1. 4H-SiC in P63mc, (P_Si–Cl_C) defect complex, ground-state structure at each charge state q: DD-r²SCAN (remark: not checked against measurements) transition level above valence band (+1/0) 2.67 eV, pressure coefficient of the transition level's height above the valence band (+1/0) 6 meV/GPa, pressure coefficient of the transition level's depth below the conduction band (+1/0) -3 meV/GPa
2. amorphous In-Ga-Zn-O (In:Ga:Zn = 3:1:1), O atom (bonded to 3 In and 1 Zn; 3.91 Å from the defect) at an O vacancy holding one H (charge -1; as H on metal; the missing O was bonded to 3 In and 1 Zn; nearest metals In at 2.0 Å, Zn at 2.2 Å, In at 2.3 Å, In at 2.3 Å and Ga at 3.0 Å): HSE06 on r²SCAN geometries (remark: such values missed their lab check; a learned potential made the glass; it may ionize in a larger cell; metals trap two of the electrons, and in HSE06 such forms are almost never as stable as charge +1; includes a lasting rearrangement of the glass) quadrupole coupling C_Q of ¹⁷O -0.98 MHz
3. splitting of surface-bound SiF3CH3 into surface-bound SiF2CH3 and one fluorine adatom on the molybdenum/silicon-terminated (110) face of tetragonal MoSi2: optB88-vdW//rev-vdW-DF2 (remark: not checked against measurements) reaction energy (each species adsorbed separately) -0.05 eV
4. luzonite Ga3AlAs4 in P-43m, vanadium (V, which isn't a vacancy) on Al's site, an ordered alloy: HSE06 (remark: this method missed its lab check) highest stable charge 0.00 e, lowest stable charge -1 e
5. fluorine adatom on the (100) face of HfN with both hafnium and nitrogen in the terminating layer: rev-vdW-DF2 (remark: this method missed its lab check) adsorption energy (negative if bound) -6.32 eV, formation energy (against HF(g) and H2(g)) -2.43 eV
6. trigonal YOF, Rh_Y center: HSE06 (remark: less sure for a partly filled d or f shell; the host's gap may be too narrow) transition level above valence band (+2/+1) 1.72 eV, transition level below conduction band (+2/+1) 4.92 eV, transition level above valence band (+1/0) 2.12 eV, transition level below conduction band (+1/0) 4.52 eV, transition level above valence band (0/-1) 2.71 eV, transition level below conduction band (0/-1) 3.93 eV
7. GeSe2 in the amorphous state, reaction Ge-Se + NH3 → Ge-NH2 + H-Se of one molecule with one Ge-Se bond, for one representative 2.4 Å Ge–Se bond, attacked Ge coordinated by 4 Se, leaving Se by 2 Ge, Ge–Se–Ge angle 101°: PBE0-D3(BJ) on r²SCAN+rVV10 geometries (remark: not checked against measurements; a learned potential made the glass) energy of the molecule beside the bond before it reacts (relative to the free gas and the empty glass) 0.44 eV
8. oxygen vacancy near the a-La2O3/a-HfO2 interface, d = 2.3 Å from interface 1 into a-HfO2, local coordination 3 × Hf: r2SCAN (remark: one site in one model; not converged with the cell's size; a lower structure may be missing; the same calculation in HSE06 missed its lab check) effective correlation energy U (charge +1) 0.39 eV
9. BP in F-43m, Y on B's site at the coherent twin boundary on (111), twinned by rotation, not reflection, net charge 0: r²SCAN (VASP) (remark: not checked against measurements; a lower structure may be missing) segregation energy (on the site nearest the fault plane, negative if bound) 0.068 eV, segregation energy (on the lowest site near the fault, negative if bound) -0.318 eV, change in the fault energy per 1% of sites (of the B sites, estimated for a dilute random solution) 5.0 mJ/m²
10. AlF3 (amorphous), reaction Al(CO)2* + 3 F* → Al vacancy + AlF3(CO)2(g) at a top Al atom (originally bonded to 5 F), surface area of 1.39 nm² per cell: RPBE//r²SCAN+rVV10 (remark: not checked against measurements; a state may be metastable; one site of one small amorphous model) desorption energy of the etch product 1.06 eV
11. the aqueous conversion of [Zn(C6H18N4)(H2O)2]²⁺ (distorted octahedral, singlet, ligand bound by 4 amine N) to [Zn(C6H18N4)(H2O)]²⁺ (trigonal bipyramidal, singlet, ligand bound by 4 amine N), balanced by liquid water; ligand, in any protonation state: triethylenetetramine: LC-ωPBE-D3(BJ)/SMD//B3LYP-D4 with no outer waters (remark: not checked against measurements) standard Gibbs energy change at 25 °C -14.3 kJ/mol
12. bare Mo(110), band of the rock of CH3 bonded to three Mo (the lower in wavenumber of 2 such; one mode per cell) at the reacting site after the step OMe* → O* + CH3* (earlier: OMe is adsorbed alone), 1.1 nm² cell: r²SCAN+rVV10 (remark: such values missed their lab check in r2SCAN+rVV10; the product may have lower forms) harmonic wavenumber 513 cm-1
13. gaseous cyclohexene, C atom (bonded to H and 2 C; one of 2 alike), isolated molecular species: CCSD(T) with a fixed core hole on r²SCAN+rVV10 geometries core-level C 1s binding-energy shift (relative to C bonded to 4 H in gaseous CH4) -0.76 eV
14. CHCC(CH)O/Ir(100) adsorption system: rev-vdW-DF2 shortest bond from adsorbate C to surface Ir 2.04 Å, C-H bond length within the adsorbate 1.10 Å, longest C-C bond length within the adsorbate 1.52 Å, C-O bond length within the adsorbate 1.22 Å
15. beta-Si3N4, (V_N–C_Si) defect complex, nitrogen site having 3 silicon neighbours, mean distance 1.73 Å, excess of spin-up over spin-down worth 0 μB at charge +1 and 1 μB at charge 0: HSE06 (remark: such values missed their lab check) relaxation energy (charge +1, from the geometry of charge 0) 1.17 eV, Huang Rhys factor (charge +1, from the geometry of charge 0) 13, effective phonon energy (charge +1, along the +1/0 configuration coordinate) 84 meV, relaxation energy (charge 0, from the geometry of charge +1) 0.85 eV, Huang Rhys factor (charge 0, from the geometry of charge +1) 10, effective phonon energy (charge 0, along the +1/0 configuration coordinate) 75 meV
16. fivefold site of GaF3(01-12), ligand transfer F* + In(CH3)3 → CH3* + InF(CH3)2, which hands CH3 to a top Ga atom (originally bonded to 5 F), surface area of 2.01 nm² per cell: r²SCAN+rVV10 (remark: other bonds change too) Bader charge of the reacting Ga atom at the transition state 2.08 e, Bader charge of the reacting F atom at the transition state -0.77 e, Bader charge of the reacting In atom at the transition state 1.45 e, Bader charge of the reacting C atom at the transition state -0.61 e